At the optB88-vdW//rev-vdW-DF2 level, *HCOOH → *HCOO + *H on CH2CHCH2*-precovered Rh(111), 3.0 CH2CHCH2* nm⁻² (slab cell with a surface area of 1.01 nm²) (remark: not checked against measurements) shows a reaction energy at infinite separation of the adsorbed species of -0.77 eV. According to RPBE//rev-vdW-DF2, splitting of HCOOH* into HCO* and OH* on the (211) face of iridium with preadsorbed fluorine at 12.8 × 10¹⁴ cm⁻² (slab cell with a surface area of 1.09 nm²) (remark: not checked against measurements; the layer rearranges into a higher form than its reference, and a lower one may exist) has a reaction energy at infinite separation of the adsorbed species of 1.82 eV. According to optB88-vdW//rev-vdW-DF2, the reaction Al(N(CH3)2)3* → Al(N(CH3)2)2* + N(CH3)2* on Al/Cu-terminated θ-CuAl2(101) (remark: this method puts whole depositions too far uphill) has a reaction energy at infinite separation of the adsorbed species of 0.11 eV. According to rev-vdW-DF2, AlH(CH3)2* → AlH(CH3)* + CH3* on the (110) face of NiAl, Al/Ni-terminated, with 3.7 Cp nm⁻² preadsorbed (slab cell with a surface area of 1.64 nm²) (remark: this method puts whole depositions too far uphill; the layer rearranges into a higher form than its reference, and a lower one may exist) has a reaction energy at infinite separation of the adsorbed species of 0.31 eV.